Simulation summary

SnMn3N [No. 221] by hybrid DFT (HSE06) -> largest spin moment on one atom 3.065 μB [experiment: SnMn3N (T1 tetragonal (c/a > 1)): ordered moment 3.5 μB (for Mn, Mn(III) site, approximate, preliminary data, neutron diffraction)]
AgCu3Al12 [Fmmm], Fe substituting for Cu (next to 4 Ag and 8 Al), 1 in 6 by DFT (r2SCAN) -> density of states within about 0.4 eV of the Fermi level 0.316 states/eV per atom
AuCu3Eu2Ge4 [No. 21] by DFT (r2SCAN) -> density of states within about 0.4 eV of the Fermi level 1.336 states/eV per atom, spin polarisation near the Fermi level 78.18 %, largest spin moment on one atom 6.414 μB
In2CuPd5 [No. 55], Pt-for-Cu substitution, 1 in 4 by SG4 -> density of states within about 0.4 eV of the Fermi level 0.587 states/eV per atom
NiCu3Te4 [No. 215], P-for-Te substitution, 1 in 16 by DFT-PBEsol -> density of states within about 0.4 eV of the Fermi level 0.667 states/eV per atom
Bi2AgPt [No. 164] by HSE12 -> density of states within about 0.2 eV of the Fermi level 0.283 states/eV per atom, mean Fermi velocity 9.450 10⁵ m/s
BiMoTi4(010) surface [No. 12], 6.8 Å film by MS-B86bl (remark: doubtful: it includes the strain energy of another functional's geometry) -> surface energy 1.89 J/m²
Al8Au [No. 139] by MACE-MPA-0 (machine-learned potential) -> volume 16.4 Å³ per atom